transition-state theory on optB88-vdW//r2SCAN+rVV10 (no better than guessing on published processes) gives the initial uptake of (diisopropylamino)silane after the inhibitor butanethiol (100 Pa; a layer with a one-molecule gap in each cell wherever it stays) on clean Cu(111) vs. SiOCH modelled as methylated a-SiO₂ with 2.8 Si-CH₃/nm² and 1.4 OH/nm² (under 10 Pa of precursor) (remark: r2SCAN+rVV10 missed its lab check on sticking probabilities; first steps on ideal surfaces, not a film's selectivity; one patch of a glass that a learned potential made; the slab may have a lower form; this approach missed its lab check on selectivity; uptake on Cu(111) may be too high) a log10 of the uptake rate on Cu(111) over that on SiOCH (150 °C) of -26.4 and a log10 of the uptake rate on Cu(111) over that on SiOCH (250 °C) of -21.2.